orthorhombic Si₇Se₁₂S₂ [Ibam] by HSE06 => computed smallest valence-to-conduction band separation at the same k-point 3.38 eV, D_calc 2.72 g cm⁻³, energy above the lowest-energy combination of other phases 1 meV atom⁻¹